Simulation summary

crystal  symmetry  case  functional  remark  result
zirconium tantalum nitride ZrTaN₂  #123  face: (0 0 1)  a learned potential, on slabs that it relaxed and DFT didn't  -  weighted surface energy ⟨γ⟩ from the Wulff construction (slabs optimised with an ML potential, not with DFT) 1.91 J/m2; percentage area of the dominant form in the equilibrium habit, from slabs optimised with a machine-learned interatomic potential and not DFT 55 %; flatness of the equilibrium crystal shape from slabs relaxed with a machine-learning potential rather than DFT 1; equilibrium morphology elongation (slabs optimised with an ML potential, not with DFT) 1.05; sphericity of the equilibrium crystal shape from slabs relaxed with a machine-learning potential rather than DFT 0.86; {001} contribution to the surface area of the equilibrium crystal shape (ECS), from slabs optimized with an ML potential rather than DFT 25.6 %
lithium niobium oxide LiNb₂O₅  #65  -  HSE06  -  mean atomic volume 12.6 Å³/atom
Ta6W3Re  P21/m  (31-1) surface  r²SCAN  -  work function 4.81 eV
CaSbO₃ (21̄1̄3) surface  #146  -  r²SCAN  perhaps lowered by a distortion  surface energy per unit area 0.56 J/m2
Ir3Ge7-type Mo₃Sb₇ (211) surface  -  -  BEEF-vdW, on RPBE's structures  -  H adsorption energy (BEEF-vdW) -0.37 eV; Cl adsorption energy (BEEF-vdW) -1.55 eV; difference in adsorption energies ΔE_ads(H) − ΔE_ads(Cl) at the BEEF-vdW level 1.17 eV
yttrium hafnium nitride YHf₅N₆  #12  -  r²SCAN  -  shear modulus of elasticity 166 GPa; Young's modulus of elasticity 410 GPa
Sc₃SeS₂  #71  He interstitial defect  r²SCAN  -  He binding energy (one added atom) -2.28 eV; volume change on inserting one He atom 9.6 Å³; difference in total cell magnetic moment (with minus without one interstitial He atom) 0.00 μ_B
ZnGa₂GeN₄  #121  -  the study of doping limits (r2SCAN, against HSE06's band edges)  -  n-type doping limit below the conduction band minimum 0.28 eV; VBM-referenced Fermi energy at the hole-doping limit 1.76 eV
TaNi5Cu2  I4/mmm  -  r2SCAN with the RPA's correction  -  mean formation energy of a set of vacancies (RPA-corrected) 1.56 eV
YBiO3  R3c  interstitial Cl  the study of a defect (r2SCAN, against HSE06's band edges)  -  mid-gap defect formation energy in the most favourable chemical-potential limit 2.71 eV; Cl_i formation energy (EF at midgap, elemental Cl reference) 0.58 eV
Sr₅V₃O₁₂F  #176  -  HSE06  -  theoretical minimum direct band gap 5.70 eV
bismuth scandium oxide BiScO₄  #109  -  r²SCAN  -  ρ_calc 6.79 g cm⁻³; formation energy ΔEcp relative to the most competing phases 42 meV/atom; cohesive energy (E_coh) 5.04 eV/atom
intermetallic RbNa₅Bi₂  #156  -  r2SCAN+rVV10  -  ρ_calc 3.77 g cm⁻³; formation energy ΔEcp relative to the most competing phases 27 meV/atom; cohesive energy (E_coh) 1.92 eV/atom
Heusler Ni₂TiAl (111) surface  -  non-spin-polarized  r²SCAN  -  surface energy per unit area 2.32 J/m2
lanthanum tin oxide La₄SnO₈  #12  (110) facet  r2SCAN+U+rVV10  -  surface energy per unit area 0.60 J/m2
yttrium tin selenide Y₂SnSe  #141  -  r²SCAN  -  formation energy per atom -1.48 eV/atom
ZrVFe  Amm2  (010) surface  r²SCAN  -  work function 3.81 eV
spinel HgIn₂S₄  -  -  r²SCAN  -  lowest antisite pair formation energy 0.79 eV
silver indium aluminum selenide AgIn₄AlSe₈  #111  -  r2SCAN+rVV10  -  net magnetic moment μ 0.00 μ_B/atom
intermetallic HfPd₂ (103) surface  #139  -  r²SCAN  -  work function 4.16 eV
TlTb5Te4  I4/m  interstitial Ne  r2SCAN+rVV10  4f moments left out  Ne binding energy (one added atom) -2.43 eV; volume change on inserting one Ne atom 17.8 Å³; difference in total cell magnetic moment (with minus without one interstitial Ne atom) 0.00 μ_B
SnSiS₄ (110) surface  #82  -  r²SCAN  -  surface energy per unit area 0.46 J/m2
intermetallic Pd₃AuSn₂ (112̄0) surface  #164  -  RPA, on RPBE's structures  -  H adsorption energy (RPA) -0.13 eV
silver cadmium tin telluride Ag₂CdSnTe₄  #121  -  HSE06  -  theoretical minimum direct band gap 0.59 eV
lithium copper sulfide Li₂Cu₄S₃  #12  (001) facet  r²SCAN  -  E_vac − E_VBM 4.52 eV
vanadium nitride V₃N₂  #167  -  r²SCAN  -  shear modulus of elasticity 137 GPa; Young's modulus of elasticity 357 GPa
Zr₁₅SiO₃₂  #1  -  r²SCAN  -  shear modulus of elasticity 83 GPa; Young's modulus of elasticity 218 GPa
hafnium titanium germanide Hf₂Ti₃Ge₄  #14  (110) facet  r²SCAN  -  surface energy per unit area 1.97 J/m2
Sc5Zr3N8  R-3m  interstitial Cl  r²SCAN  -  difference in total cell magnetic moment (with minus without one interstitial Cl atom) 0.00 μ_B
Cu2ZnGeTe3S  Cm  -  the study of doping limits (r2SCAN+rVV10, against HSE06's band edges)  -  n-type doping limit below the conduction band minimum 0.20 eV; VBM-referenced Fermi energy at the hole-doping limit -0.29 eV
Na₇Sr₈Mn₈CuH₄₈  #44  -  r²SCAN  -  ρ_calc 2.89 g cm⁻³; formation energy ΔEcp relative to the most competing phases 17 meV/atom; cohesive energy (E_coh) 2.60 eV/atom
NaIn(SeO₄)₂  #12  -  HSE06  -  theoretical band gap Eg 4.53 eV